DFT results

Formula & Space group & Case & Method & Remark & Diffusion barrier in the (010) plane without zero-point correction [eV] & ZPE-corrected diffusion barrier in the (010) plane [eV] \\
\hline
ZrSi$_2$ & Cmcm & migration of the argon interstitial, resting state: Ar_Si + kicked-out Si & r2SCAN & not checked against measurements; the small cell strains the saddle, raising its energy; reaching this path from the most stable site may cost more & 0.82 & 0.81 \\